First-principles data

Q: What does r²SCAN0 give for alpha-tantalum metal?
A: The lattice constant a is 3.303 Å.
As measured, it has a = 3.303 Å (293 K, X-ray diffraction).